DFT results

| formula | symmetry | functional | magnetic moment [μB per atom] |
|---|---|---|---|
| Pu2TlCsCl8 | P2/m | r2SCAN+U | 0.00 |
| RuFe2Ge | Pmmm | DFT-r2SCAN | 0.00 |
| IrPdCs2O4 | Amm2 | DFT-r2SCAN | 0.00 |
| Cu2BaRbF8 | I-4 | DFT-r2SCAN | 0.08 |
| PdCoY2 | P4/mmm | DFT-r2SCAN | 0.22 |
| BaNb(BO3)2 | R-3 | DFT-r2SCAN | 0.00 |
| Ti5Co4Ir | P4/mmm | DFT-r2SCAN | 0.00 |
| Pt4Mn | I4/m | DFT-r2SCAN | 0.00 |